According to r²SCAN molecular dynamics, one impact of a neutral 25 eV Ar atom on α-quartz SiO$_2$(0001) with 9.7 geminal silanols per nm² after substituting Cl for 6.3 OH per nm² (along the surface normal, aiming point 0.1 Å from the uppermost Si atom, trajectory missing Cl 2.7 Å above the top by 1.97 Å and H 1.7 Å above the top by 1.32 Å, 0 K slab, depth d > 0 below the host's highest atom, d < 0 above it) (remark: one trajectory, not a mean) has a distance from the projectile to its nearest atom (at 37.8 fs) of 2.42 Å, a distance from the projectile to its nearest atom (at 44.2 fs) of 2.08 Å, a distance from the projectile to its nearest atom (at 51.1 fs) of 1.81 Å, a distance from the projectile to its nearest atom (at 89.9 fs) of 2.54 Å, a distance from the projectile to its nearest atom (at 211.4 fs) of 3.07 Å and a distance from the projectile to its nearest atom (at 290.9 fs) of 3.07 Å.

According to r²SCAN molecular dynamics, one impact of a neutral 75 eV Ar atom on fluorinated monoclinic HfO$_2$(-111) surface with 18.3 F atoms per nm² (target at 0 K, bombarded at normal incidence, line of incidence 1.14 Å from F (1.0 Å above the surface) and 1.30 Å from Hf (0.5 Å deep), depth zero at the highest host atom, negative on the vacuum side) (remark: one trajectory, not a mean) has a distance from the projectile to its nearest atom (at 0.7 fs) of 3.25 Å, a distance from the projectile to its nearest atom (at 4.1 fs) of 2.65 Å, a distance from the projectile to its nearest atom (at 7.5 fs) of 2.09 Å, a distance from the projectile to its nearest atom (at 11 fs) of 1.63 Å, a distance from the projectile to its nearest atom (at 14.7 fs) of 1.51 Å and a distance from the projectile to its nearest atom (at 18.8 fs) of 1.89 Å.